An In atom (bonded to 6 O at 2.09 to 2.29 Å) in am-InGaZnO₄ (defect-free, melt-quenched sample 2) was studied in r2SCAN with semicore states (remark: such values missed their lab check, which had only other elements; a learned potential made the glass), where its C_Q(¹¹⁵In) equals 215 MHz.